Computed values

We ran r²SCAN on an O atom (bonded to 1 In, 1 Ga and 1 Zn; 2.85 Å from the defect) at interstitial H (charge -1; as H on metal; nearest metals In at 1.8 Å, In at 1.9 Å, Zn at 2.8 Å, Zn at 3.0 Å and Zn at 3.3 Å) in amorphous InGaZnO4 of low density (5.24 g/cm³) (remark: not checked against measurements; a learned potential made the glass; usually not the lowest form at this charge; includes a lasting rearrangement of the glass; without the cell's charged background, about 0.2 eV higher per unit of positive charge; with the core hole its sign may differ) and found that its O 1s XPS binding energy shift (initial-state approximation) referenced to the mean of all O sites in the defect-free film is -0.50 eV and its change in the atom's initial-state O 1s binding energy on introducing the defect is -0.12 eV.